DFT results

Within rev-vdW-DF2, GePb5C2 (R3m) is found to have a density of states within about 0.2 eV of the Fermi energy of 0.307 states/eV per atom.
Within MACE-MPA-0 (machine-learned potential), ScNbGa (P4/nmm) is found to have a lowest Γ-point phonon frequency excluding acoustic modes (imaginary reported as negative) of 95.55 1/cm.
Within MACE-MPA-0 (machine-learned potential), TiNbVW (F-43m) is found to have a shear modulus (VRH average) of 29.96 GPa, a Young's modulus (Voigt–Reuss–Hill average) of 85.04 GPa, an elastic constant C11 of 270.4 GPa, an elastic constant C12 of 128.2 GPa, an elastic constant C44 of 15.29 GPa and a νH of 0.419.
Sn3Pb2S2Se3 (Imm2) was studied in r2SCAN (remark: doubtful: differences from other cells or methods may come from unequal k-meshes, smearings or other settings), where its max. Γ phonon freq. (computed cell) equals 207.0 1/cm.
wurtzite indium(III) antimonide (P6_3mc) was studied in HSE06, where its theoretical min. direct gap equals 0.272 eV. Measurements on InSb (F-43m) find a band gap of 0.17 eV (298 K).
Within MACE-MPA-0+D3(BJ) (machine-learned potential), Li4CuNBr2 (Immm) is found to have a B0 of 36 GPa.
Within r2SCAN, IrRh2Si2 (C2/m) is found to have a cell parameter a of 6.848 angstrom, a b-axis lattice constant of 3.959 angstrom, a unit-cell edge length c of 5.132 angstrom, a ρ_calc of 10.84 g/cm³, a mean distance to the closest neighbouring atom of 2.402 angstrom and an Ir–neighbour distance averaged over the 11 closest atoms of 2.662 angstrom.
Si5CGe4 (I-4m2) was studied in HSE06, where its elastic constant C44 equals 83.93 GPa, its νH equals 0.211, its empirically estimated Vickers hardness equals 10.69 GPa, its longitudinal sound velocity vl (polycrystalline) equals 7.015 km/s, its vt (polycrystal) equals 4.246 km/s and its Debye temperature ΘD from the average sound velocity equals 526.2 K.
Within r²SCAN+D3(BJ), Rb2SrCd2S4 (C2/m) is found to have a lowest Γ-point phonon frequency excluding acoustic modes (imaginary reported as negative) of 50.35 1/cm, an orientationally averaged electronic relative permittivity εr,∞ of 4.119 and a directionally averaged long-wavelength refractive index of 2.030.
Within HLE16, MgAg2SiSe2S2 (Pc) is found to have a CBM effective mass of 0.33 m0.
Within PET-OMAD-S (machine-learned potential), Ta3TiV2C6 (P3m1) (remark: without LO-TO splitting) is found to have a top zone-centre optical mode of 709 1/cm.
Within HSE06, Cd2GeSe4 (I-42m) is found to have a theoretical VBM–CBM gap of 2.32 eV.
Sc3In3Ga2N8 (P2/m) (biaxially strained by -1.2% in the (010) plane) was studied in r²SCAN+D3(BJ)+SOC, where its volume equals 11.1 Å³ per atom.
Within LDA, ordered PbSe0.5Te0.5 (Pmm2) (+0.8% [010] uniaxial strain) is found to have a volume of 30.2 Å³ per atom.
Within MACE-MPA-0 (machine-learned potential), Rh3CuAl4 (P4/mmm) is found to have a shear modulus (VRH average) of 83.51 GPa, a Young's modulus (Voigt–Reuss–Hill average) of 216.7 GPa, an elastic constant C11 of 257.4 GPa, an elastic constant C12 of 136.2 GPa, an elastic constant C13 of 138.9 GPa and an elastic constant C33 of 259.6 GPa.
BaY2S2Se2 (Cccm) was studied in PBEsol, where its E_f equals -1.86 eV/atom.
Within revTPSS, Al5P2AsSb2 (I-4m2) is found to have a volume of 24.3 Å³ per atom.
Within SevenNet-l3i5 (machine-learned potential), InGa4P3Sb2 (R3m) (at the lattice parameters of InGa4As3Sb2) (remark: without LO-TO splitting) is found to have a top zone-centre optical mode of 323 1/cm.
Within PET-OMAD-S (machine-learned potential), Cs2HgPbSe4 (I-4) is found to have an elastic constant C44 of 3.27 GPa, a νH of 0.395, a longitudinal sound velocity vl (polycrystalline) of 1.969 km/s, a vt (polycrystal) of 0.820 km/s and a Debye temperature ΘD from the average sound velocity of 83.49 K.
Within MACE-MPA-0 (machine-learned potential), Mg2OS (I-42d) is found to have a volume of 17.0 Å³ per atom.
pyrite-type SiO2 (Pa-3) was studied in MACE-MPA-0 (machine-learned potential), where its lowest Γ-point phonon frequency excluding acoustic modes (imaginary reported as negative) equals 316.8 1/cm.
Within rev-vdW-DF2, HfZr2Se6 (P-31m) is found to have an E_f of -1.41 eV/atom.
Sr4SbTe2Cl (I4/mmm) (biaxially strained by +1.2% in the (100) plane) was studied in r2SCAN, where its volume equals 37.2 Å³ per atom.
MnPt8 (I4/mmm) (applied [100]–[001] shear of +4.5%) was studied in vdW-DF-cx, where its density of states within about 0.2 eV of the Fermi energy equals 1.222 states/eV per atom, its spin polarization ratio near the Fermi energy equals 25.23 % and its maximum spin magnetic moment on a single atom equals 3.733 μ_B.
Within PBEsol, KMgBN2 (I-4m2) is found to have a volume of 18.2 Å³ per atom.
Within r2SCAN, Sr2Li3Al4Si (P-4m2) (on the lattice of Sr2Zn3Al4Si) is found to have a mean distance to the closest neighbouring atom of 2.735 angstrom and a mean first-shell distance ⟨R⟩ for the Li site of 2.606 angstrom.
Within PBEsol+SOC, Ca2Rh3Cd (R-3m) (at the lattice parameters of Ca2Rh3Zn) is found to have a density of states within about 0.2 eV of the Fermi energy of 0.712 states/eV per atom.
Within PET-OMat-S (machine-learned potential), Al3GaN2AsP (Cm) is found to have an E_f of -0.56 eV/atom.
Pb3GeSe4 (P4/mmm) was studied in r2SCAN, where its lowest Γ-point phonon frequency excluding acoustic modes (imaginary reported as negative) equals -132.1 1/cm.
Pd2Cu2Sn (I4mm) was studied in MACE-MPA-0 (machine-learned potential) (remark: without LO-TO splitting), where its top zone-centre optical mode equals 172 1/cm.
CdBeZn2S4 (R3m) was studied in HSE06, where its theoretical VBM–CBM gap equals 2.92 eV.
Ti2CoGa3 (P4/mmm) was studied in PBEsol+DMFT, where its theoretical VBM–CBM gap equals 0.00 eV.